First-principles data

* Nb2N (diniobium nitride) (space group R-3m): PBEsol energy of formation -0.87 eV/atom; vs measured: Nb2N (β, hexagonal, L'3 type, P63/mmc): formation enthalpy = -61.1 kcal/mol (298 K)
* TaTi3C2Si2 (space group Pmm2): r2SCAN energy of formation -0.34 eV/atom
* intermetallic Hf3MoAl2 (space group P-3m1): PBEsol energy of formation -0.32 eV/atom
* CsNaMg2Sb2 (space group P4mm): r2SCAN energy of formation -0.67 eV/atom
* intermetallic Ru4NiPdAl4 (space group Amm2): r2SCAN energy of formation -0.46 eV/atom
* intermetallic Ni2Sn (space group Fd-3m): BEEF-vdW energy of formation -0.02 eV/atom
* Ba2RuZnO6 (barium ruthenium zinc oxide) (space group Fm-3m): MACE-MPA-0 (machine-learned potential) (remark: not the ground state) energy of formation -1.95 eV/atom
* intermetallic HfAuPtZn (space group F-43m): SOGGA11 energy of formation -0.70 eV/atom
* half-Heusler ScPdBi: MS2 energy of formation -0.87 eV/atom
* ZnInAlSe3S (space group P1): HSE06 energy of formation -0.89 eV/atom
* intermetallic Ti3Au2Ga (space group P4/mmm): SG4 energy of formation -0.46 eV/atom
* ordered Mg0.25Cd0.25Hg0.5S (space group Cm): optB88-vdW (remark: doubtful: it includes the strain energy of another functional's geometry) energy of formation -0.67 eV/atom
* CsCl-type ScCo: r2SCAN+rVV10 energy of formation -0.31 eV/atom
* intermetallic Ca3Mg3Ag2Au4 (space group Cm): PET-OMat-S (machine-learned potential) energy of formation -0.56 eV/atom
* TiAlSi (titanium aluminum silicide) (space group P3212): r2SCAN energy of formation -0.34 eV/atom
* ordered Si0.25Ge0.75S1.5Se0.5 (space group P1): r2SCAN (remark: doubtful: it includes the strain energy of another functional's geometry) energy of formation -0.44 eV/atom
* Ag2PdS2 (silver palladium sulfide) (space group Cmc21): r2SCAN+rVV10 energy of formation -0.26 eV/atom
* intermetallic PdAu7 (space group Fm-3m): TPSS energy of formation -0.04 eV/atom
* Zr2CO (space group Pmma): PBEsol energy of formation -1.81 eV/atom
* KLiSnS2 (potassium lithium tin sulfide) (space group C2/m): r2SCAN energy of formation -1.11 eV/atom
* TaZrN2 (tantalum zirconium nitride) (space group P-62m): PET-OMAD-S (machine-learned potential) energy of formation -1.47 eV/atom
* Mg3Cu2In (space group P4/mmm): HSE06 energy of formation -0.11 eV/atom
* intermetallic CuIn2SnBi (space group P3m1): MS2 (remark: doubtful: it includes the strain energy of another functional's geometry) energy of formation 0.07 eV/atom
* intermetallic VAu2 (space group Immm): HSE06 (remark: not the ground state; doubtful: it relaxed to a cell whose proportions differ from the given one's by over 8%) energy of formation -0.28 eV/atom